Calculated properties

Formula  Space group  System  Method  Remark  Formation energy [eV/atom]  experiment
wurtzite ZnS  -  starting from the wurtzite structure  LDA  doubtful: it includes the strain energy of another functional's geometry  -0.88  ZnS (phase not stated): formation enthalpy -202.9 kJ/mol (298 K)
Zn6CN2Te  Pmn21  -  PET-MAD-S 1.6 (machine-learned potential)  -  0.17  -
trigonal PbSi₄C₅  No. 156  -  PBEsol  doubtful: it includes the strain energy of another functional's geometry  0.25  -
BaSrTi2O6  P4/mmm  -  PBE  -  -3.12  -